With transition-state theory with Eckart tunneling on ωB97M-V//ωB97X-D3(BJ), we obtain for the gas-phase reaction Hf(CH3O)3Cp + Si(NH2)4 → Hf(CH3O)3(NH2) + Si(NH2)3(cyclo[CHCHCHCHCH]) (second reactant: a molecular model of an amino group; surface modeled: silicon nitride) (remark: not checked against measurements; another of the model's groups binds in the highest saddle, which may lie too low) a log10 of the reaction probability per collision (300 °C, high-pressure limit) of -15.3. With transition-state theory with Eckart tunneling on ωB97M-V//ωB97X-D3(BJ), we obtain for the gas-phase protolysis WCl5 + H2O2 → W(OOH)Cl4 + HCl (remark: this method missed its lab check on rates; strong spin-orbit coupling is left out) a log10 of the reaction probability per collision (100 °C, high-pressure limit) of -6.7, a log10 of the reaction probability per collision (200 °C, high-pressure limit) of -6.3, a log10 of the reaction probability per collision (300 °C, high-pressure limit) of -6.0 and a log10 of the reaction probability per collision (400 °C, high-pressure limit) of -5.8. With transition-state theory with Eckart tunneling on ωB97M-V//ωB97X-D3(BJ), we obtain for the gas-phase ligand exchange Sc(MeCp)3 + Al(CH3)3 → Sc(MeCp)2(CH3) + Al(MeCp)(CH3)2 (remark: not checked against measurements; overstated, as the saddle lies below the reactants) a log10 of the reaction probability per collision (100 °C, high-pressure limit) of -6.7, a log10 of the reaction probability per collision (200 °C, high-pressure limit) of -6.6, a log10 of the reaction probability per collision (300 °C, high-pressure limit) of -6.5 and a log10 of the reaction probability per collision (400 °C, high-pressure limit) of -6.4. Calculations on the gas-phase protolysis Pt(CH3)2(cod) + PH3 → Pt(CH3)(PH2)(cod) + CH4 (cod: 1,5-cyclooctadiene) with transition-state theory with Eckart tunneling on ωB97M-V//ωB97X-D3(BJ) (remark: this method missed its lab check on rates) yield a log10 of the reaction probability per collision (100 °C, high-pressure limit) of -19.4, a log10 of the reaction probability per collision (200 °C, high-pressure limit) of -16.4, a log10 of the reaction probability per collision (300 °C, high-pressure limit) of -14.5 and a log10 of the reaction probability per collision (400 °C, high-pressure limit) of -13.0. With transition-state theory with Eckart tunneling on ωB97M-V//ωB97X-D3(BJ), we obtain for the vapor-phase ligand metathesis of TiI₄ with GeH₄ giving TiHI₃ and GeH₃I (remark: not checked against measurements) a log10 of the reaction probability per collision (100 °C, high-pressure limit) of -20.9, a log10 of the reaction probability per collision (200 °C, high-pressure limit) of -17.2, a log10 of the reaction probability per collision (300 °C, high-pressure limit) of -14.7 and a log10 of the reaction probability per collision (400 °C, high-pressure limit) of -12.9. Calculations on the gas-phase addition MoO2Br2 + SiH3N(CH3)2 → MoO(N(CH3)2)(SiH3O)Br2 with transition-state theory with Eckart tunneling on ωB97M-V//ωB97X-D3(BJ) (remark: not checked against measurements; may be far slower at low pressure) yield a log10 of the reaction probability per collision (100 °C, high-pressure limit) of -10.1, a log10 of the reaction probability per collision (200 °C, high-pressure limit) of -9.5, a log10 of the reaction probability per collision (300 °C, high-pressure limit) of -9.1 and a log10 of the reaction probability per collision (400 °C, high-pressure limit) of -8.8. With transition-state theory with Eckart tunneling on ωB97M-V//ωB97X-D3(BJ), we obtain for the gas-phase abstraction Ta((CH3)3CN)(N(CH3)2)3 + CH3 → Ta((CH3)3CN)(CH3NCH2)(N(CH3)2)2 + CH4 (remark: not checked against measurements) a log10 of the reaction probability per collision (100 °C, high-pressure limit) of -8.1, a log10 of the reaction probability per collision (200 °C, high-pressure limit) of -7.3, a log10 of the reaction probability per collision (300 °C, high-pressure limit) of -6.7 and a log10 of the reaction probability per collision (400 °C, high-pressure limit) of -6.3. With transition-state theory with Eckart tunneling on ωB97M-V//ωB97X-D3(BJ), we obtain for the gas-phase proton-transfer reaction PtCl₂(CO)₂ + HBr → PtBrCl(CO)₂ + HCl (remark: this method missed its lab check on rates) a log10 of the reaction probability per collision (100 °C, high-pressure limit) of -12.5, a log10 of the reaction probability per collision (200 °C, high-pressure limit) of -10.7, a log10 of the reaction probability per collision (300 °C, high-pressure limit) of -9.5 and a log10 of the reaction probability per collision (400 °C, high-pressure limit) of -8.6. With transition-state theory with Eckart tunneling on ωB97M-V//ωB97X-D3(BJ), we obtain for the gas-phase ligand exchange CrO2Cl2 + SiH2Cl2 → CrH(O)2Cl + SiHCl3 (remark: not checked against measurements) a log10 of the reaction probability per collision (100 °C, high-pressure limit) of -20.2, a log10 of the reaction probability per collision (200 °C, high-pressure limit) of -17.1, a log10 of the reaction probability per collision (300 °C, high-pressure limit) of -15.1 and a log10 of the reaction probability per collision (400 °C, high-pressure limit) of -13.7. Calculations on the bimolecular oxidative-addition reaction between Ru(CO)$_4$(g) and HF(g) producing RuHF(CO)$_4$(g) with transition-state theory with Eckart tunneling on ωB97M-V//ωB97X-D3(BJ) (remark: this method missed its lab check on rates; may be far slower at low pressure) yield a log10 of the reaction probability per collision (100 °C, high-pressure limit) of -11.6, a log10 of the reaction probability per collision (200 °C, high-pressure limit) of -10.1, a log10 of the reaction probability per collision (300 °C, high-pressure limit) of -9.0 and a log10 of the reaction probability per collision (400 °C, high-pressure limit) of -8.2. With transition-state theory with Eckart tunneling on ωB97M-V//ωB97X-D3(BJ), we obtain for the gas-phase silylation reaction CoCl$_2$ + SiH$_2$Cl$_2$ → Co(SiHCl$_2$)Cl + HCl (remark: not checked against measurements) a log10 of the reaction probability per collision (100 °C, high-pressure limit) of -21.4, a log10 of the reaction probability per collision (200 °C, high-pressure limit) of -17.6, a log10 of the reaction probability per collision (300 °C, high-pressure limit) of -15.1 and a log10 of the reaction probability per collision (400 °C, high-pressure limit) of -13.3. Calculations on the gas-phase oxidative addition CuCp + CH3OH → CuH(CH3O)Cp with transition-state theory with Eckart tunneling on ωB97M-V//ωB97X-D3(BJ) (remark: this method missed its lab check on rates; may be far slower at low pressure) yield a log10 of the reaction probability per collision (100 °C, high-pressure limit) of -17.7, a log10 of the reaction probability per collision (200 °C, high-pressure limit) of -14.9, a log10 of the reaction probability per collision (300 °C, high-pressure limit) of -13.0 and a log10 of the reaction probability per collision (400 °C, high-pressure limit) of -11.7. With transition-state theory with Eckart tunneling on ωB97M-V//ωB97X-D3(BJ), we obtain for the gas-phase oxidative addition of CH$_3$OH to the rhodium complex Rh(hfac)(CO)$_2$, yielding RhH(CH$_3$O)(hfac)(CO)$_2$ (hfac: hexafluoroacetylacetonate) (remark: this method missed its lab check on rates; may be far slower at low pressure) a log10 of the reaction probability per collision (100 °C, high-pressure limit) of -29.1, a log10 of the reaction probability per collision (200 °C, high-pressure limit) of -24.1, a log10 of the reaction probability per collision (300 °C, high-pressure limit) of -20.8 and a log10 of the reaction probability per collision (400 °C, high-pressure limit) of -18.4. Calculations on the gas-phase reaction MoH2Cp2 + Si(NH2)(OSiH3)3 → MoH2(NH2)Cp + Si(OSiH3)3(cyclo[CHCHCHCHCH]) (second reactant: a molecular model of an amino group on oxide; surface modeled: silicon oxynitride) with transition-state theory with Eckart tunneling on ωB97M-V//ωB97X-D3(BJ) (remark: not checked against measurements; another of the model's groups binds in the highest saddle, which may lie too low; part of the path wasn't followed, so the barrier may be higher) yield a log10 of the reaction probability per collision (100 °C, high-pressure limit) of -41.3, a log10 of the reaction probability per collision (200 °C, high-pressure limit) of -34.4, a log10 of the reaction probability per collision (300 °C, high-pressure limit) of -29.9 and a log10 of the reaction probability per collision (400 °C, high-pressure limit) of -26.7. Calculations on the gas-phase ligand exchange InF3 + Si(CH3)3(N(CH3)2) → In(N(CH3)2)F2 + SiF(CH3)3 with transition-state theory with Eckart tunneling on ωB97M-V//ωB97X-D3(BJ) (remark: not checked against measurements; overstated, as the saddle lies below the reactants) yield a log10 of the reaction probability per collision (100 °C, high-pressure limit) of 0.0, a log10 of the reaction probability per collision (200 °C, high-pressure limit) of -0.4, a log10 of the reaction probability per collision (300 °C, high-pressure limit) of -1.3 and a log10 of the reaction probability per collision (400 °C, high-pressure limit) of -2.1. Calculations on the oxidative addition of CH$_3$OH to Rh(C$_2$H$_4$)$_2$(acac) in the gas phase, giving RhH(C$_2$H$_4$)$_2$(CH$_3$O)(acac) (acac: acetylacetonate) with transition-state theory with Eckart tunneling on ωB97M-V//ωB97X-D3(BJ) (remark: this method missed its lab check on rates; may be far slower at low pressure) yield a log10 of the reaction probability per collision (100 °C, high-pressure limit) of -27.6, a log10 of the reaction probability per collision (200 °C, high-pressure limit) of -23.0, a log10 of the reaction probability per collision (300 °C, high-pressure limit) of -19.9 and a log10 of the reaction probability per collision (400 °C, high-pressure limit) of -17.6.